LDA run on GeBi2Te4 (space group No. 160), nanosheet, 1 layer (remark: doubtful) finished: IP = 5.46 eV
PBE run on Mg2SSe (space group No. 156), (11-20)-oriented surface, 10.3 Å film finished: IP = 6.22 eV
optB88-vdW run on ZnHg4Te5 (space group No. 44), (100)-oriented surface, 4.5 Å film finished: electron affinity χ = 3.33 eV
PBE run on GaIn3Sb4 (space group No. 8) finished: bulk modulus K = 38 GPa
B3LYP+D3(BJ)-ATM run on Ga6As2Sb3P (space group Cm) (remark: doubtful: it includes the strain energy of another functional's geometry) finished: ΔE_mix vs. Cmc21 Ga3AsSb2 and Cmc21 Ga3AsP2 = 30.55 meV/atom
PBE+D3(BJ) run on HfTiSe2Te2 (space group P3m1), P substituting for Te (next to 3 Ti), 1 in 8 finished: cell parameter a = 3.662 Å, c-axis length = 12.42 Å, average nearest-neighbor distance at the 3-coordinate dopant site = 2.434 Å, volumetric strain based on volume per atom = -2.219 %
PBE run on Bi2NiPd (space group No. 164), (11-20)-oriented surface, 4.2 Å film (remark: doubtful: it includes the strain energy of another functional's geometry) finished: E_surf = 0.62 J m⁻²
PET-OMat-S+D3(BJ) (machine-learned potential) run on ZrHfCs4I8Br4 (space group No. 12) finished: volume per atom = 41.2 Å³/atom
PBEsol run on TiN, (110)-oriented surface, 13.4 Å film finished: vacuum work function = 3.17 eV; vs experimental value: TiN (Fm-3m): work function = 4.6 eV
WC run on ReMnHg2O6 (space group No. 225) (remark: not the ground state) finished: DOS near E_F (about ±0.4 eV) = 0.393 states/eV per atom, spin polarization near the Fermi level = 32.87 %, largest local magnetic moment (spin contribution) = 3.430 μ_B
MACE-MPA-0 (machine-learned potential) run on MoSeTe (space group No. 31), nanosheet, 1 layer (remark: doubtful: it includes the strain energy of another functional's geometry) finished: enthalpy of formation = -0.42 eV atom⁻¹
rev-vdW-DF2 run on 3R-MoSe2, nanosheet, 2 layers finished: m_h* (harmonic average over directions) = 1.538 m_0
r2SCAN+D3(BJ) run on NaCl-type GaN, (001)-oriented surface, 10.7 Å film finished: electron affinity χ = 4.74 eV; vs experimental value: GaN (P63mc): electron affinity = 4 eV
r2SCAN run on ZnCaCd2Mg2O6 (space group No. 8) finished: CBM effective mass = 0.29 m_0
mBJ run on MgGe3O4 (space group P21/m) finished: theoretical bandgap = 1.67 eV
PBE run on Fe4NbZr (space group No. 216) finished: cell parameter a = 6.913 Å